r2SCAN+rVV10 gives the reaction MoCl5 → MoCl4* + Cl* at a full inhibitor layer of CF3COOH (bound by CF3COOH → C2O2F3* + ½ H2; 5.6 per nm²) on clean TiN(100) (supercell area of 1.78 nm²) (remark: not checked against measurements; from a constrained structure, not a true saddle) a transition-state energy relative to the separated reactants of 1.94 eV, a barrier height measured from the adsorbed state of 2.30 eV and a change in transition-state energy due to the inhibitor (inhibited − uninhibited, most favorable site on each) of 7.57 eV.
rev-vdW-DF2//r2SCAN+rVV10 gives the reaction O-[C4H12NSi]* + TiCl4 → O-TiCl3* + [C4H12NSi]Cl at a full inhibitor layer of bis(dimethylamino)dimethylsilane (bound by SiMe2(NMe2)2 + H* → SiC4H12N* + C2H7N; 2.1 per nm²) on amorphous SiO2 with 4.1 OH per nm² (1.45 nm² cell) (remark: not checked against measurements; one patch of a glass that a learned potential made; the slab has a lower form) a transition-state energy relative to the separated reactants of 1.17 eV, a barrier height measured from the adsorbed state of 1.56 eV, a reaction energy from the separated reactants to the adsorbed products of 0.35 eV and a ΔE<sub>rxn</sub> (separated reactants → separated products) of 0.05 eV.
PBE0-D3(BJ) on r2SCAN+rVV10 geometries gives the reaction Si-C + HCl → Si-Cl + H-C of one molecule with one Si-C bond in organosilicate glass (SiCOH) with CH2 as a quarter of its bridges (modelled as Si32C16O48H32) (mean over 3 typical bonds) (remark: barely checked against measurements; the glass is a bond-switching model; probably about 0.2 eV too low, to judge by coupled cluster on molecules) a TS energy (relative to the isolated molecule and bare glass) of 1.70 eV and an activation energy relative to the molecule's lowest-energy state next to the bond of 1.98 eV.
r2SCAN+rVV10 gives the reaction O-H* + HfCl4 → O-HfCl3* + HCl at a full inhibitor layer of methanesulfonic acid (bound by MeSO3H + OH* → CH3SO3* + H2O; 4.2 per nm²), less one molecule per cell, on amorphous HfO2 with 6.7 OH per nm² (1.19 nm² cell) (remark: not checked against measurements; one patch of a glass that a learned potential made; the reference layer relaxed to a lower form) a transition-state energy relative to the separated reactants of -0.47 eV, a barrier height measured from the adsorbed state of 0.78 eV, a change in transition-state energy due to the inhibitor (inhibited − uninhibited, most favorable site on each) of 1.17 eV and a ΔE<sub>rxn</sub> (separated reactants → separated products) of -0.50 eV.
HSE06-D3(BJ)//r2SCAN+rVV10 gives the reaction [C5H7O2]* + Hf(NMe2)4 → NMe2* + [C5H7O2]Hf(NMe2)3* (Hf(NMe2)4 = tetrakis(dimethylamido)hafnium) at a full inhibitor layer of acetylacetone (enol) (bound by Hacac + OH* → C5H7O2* + H2O; 3.0 per nm²) on hydroxylated m-ZrO<sub>2</sub>(-111), bridging OH coverage 4.5 nm⁻² (supercell area of 1.33 nm²) (remark: not checked against measurements; from a constrained structure, not a true saddle) a transition-state energy relative to the separated reactants of 3.49 eV and a barrier height measured from the adsorbed state of 4.15 eV.
rev-vdW-DF2//r2SCAN+rVV10 predicts that the reaction MoOCl4 → MoOCl3* + Cl* at a full inhibitor layer of pyridine (bound by pyridine → C5H4N* + ½ H2; 4.6 per nm²), less one molecule per cell, on bare molybdenum(110) (supercell area of 1.54 nm²) (remark: not checked against measurements; from a constrained structure, not a true saddle; the inhibitors move aside, over an unknown barrier) has a transition-state energy relative to the separated reactants of -3.19 eV.
optB88-vdW//r2SCAN+rVV10 predicts that the reaction [CH2O3S]H* + RuO4 → [CH2O3S]ORuO2(OH)* at a full inhibitor layer of methanesulfonic acid (bound by MeSO3H + NH2* → CH3SO3* + NH3; 3.4 per nm²) on NH<sub>2</sub>/NH-terminated amorphous Si<sub>3</sub>N<sub>4</sub> (4.3 NH<sub>2</sub>/nm², 4.3 NH/nm²) (supercell area of 1.16 nm²) (remark: not checked against measurements; an unconfirmed saddle; its edge-sharing tetrahedra may be unusually reactive; one patch of a glass that a learned potential made; the slab has a lower form) has a transition-state energy relative to the separated reactants of 1.10 eV and a barrier height measured from the adsorbed state of 1.71 eV.
optB88-vdW//r2SCAN+rVV10 predicts that the reaction O-H* + MoOCl4 → O-MoOCl3* + HCl at a full inhibitor layer of bis(dimethylamino)dimethylsilane (bound by SiMe2(NMe2)2 + H* → SiC4H12N* + C2H7N; 1.8 per nm²), less one molecule per cell, on a-Al<sub>2</sub>O<sub>3</sub> with a surface OH coverage of 7.2 per nm² (supercell area of 1.11 nm²) (remark: not checked against measurements; one patch of a glass that a learned potential made; the slab has a lower form) has a transition-state energy relative to the separated reactants of -0.98 eV, a barrier height measured from the adsorbed state of 0.05 eV and a change in transition-state energy due to the inhibitor (inhibited − uninhibited, most favorable site on each) of 0.22 eV.